Computed values

With optB88-vdW//rev-vdW-DF2, we obtain for the bond-breaking step IrF6* → IrF5* + F* on aluminum-precovered iridium (111), 11.6 Al nm⁻² (lateral cell area: 1.03 nm²) (remark: the same calculation in rev-vdW-DF2 missed its lab check on clean surfaces' barriers; the surface itself rearranges; the search may have missed a lower arrangement of the layer; no saddle was found on the path; it binds differently on the clean surface; further bonds break past the saddle) a shift in the gas-referenced energy maximum of the proposed path relative to the clean surface of -4.89 eV.